Calculations on K3NaOsO6 (R-3c) with r²SCAN yield an electron effective mass m* of 4.00 mₑ. Calculations on BaSrLa2Se4 (P2/m) with r²SCAN+rVV10 yield a Ba 5d projected DOS at the Fermi level (states/eV per Ba atom) of 0.49, a Sr 4d projected DOS at the Fermi level (states/eV per Sr atom) of 0.33, a La 5d projected DOS at the Fermi level (states/eV per La atom) of 0.99, a La 4f projected DOS at the Fermi level (states/eV per La atom) of 0.16 and a Se 4p projected DOS at the Fermi level (states/eV per Se atom) of 0.057. With r²SCAN, we obtain for Ti2NbGa (P4/mmm) a zz component of the Ti electric-field-gradient tensor in its principal axis system of -2.71 ×10²¹ V/m², a quadrupole asymmetry parameter for titanium of 0.51, a Ti quadrupolar coupling magnitude of 16.2 MHz, a highest Ti NQR frequency of 3.37 MHz, a zz component of the Nb electric-field-gradient tensor in its principal axis system of -4.27 ×10²¹ V/m² and a quadrupole asymmetry parameter for niobium of 0.00. Calculations on NaCa3Sb2H (Immm) with HSE yield a calculated min. direct gap of 1.91 eV, a calculated band gap including spin-orbit coupling of 1.45 eV and a calculated smallest direct gap including spin–orbit coupling (SOC) of 1.81 eV. With r²SCAN, we obtain for Ni2Rh6Pt (C2/m) a density of states at the Fermi energy including spin-orbit interaction of 1.29 per eV per atom and a cohesive energy including spin-orbit coupling of 5.08 eV per atom. With r²SCAN, we obtain for Ti3Co (Pnma) a shortest Ti–Co bond length of 2.39 Å. With r²SCAN + SOC, we obtain for LiAgPtCl6 (P-31c) a spin splitting ΔE_VB of 0.00 meV, a spin-splitting coefficient α_VB of 0.00 eV Å, a conduction-band spin splitting Δ_c of 0.00 meV and a coefficient α of the linear-in-k spin splitting in the conduction band of 0.00 eV Å. With r²SCAN+U, we obtain for CsW2O6 (I4_1/amd) a density of states at the Fermi level of 0.061 per eV per atom.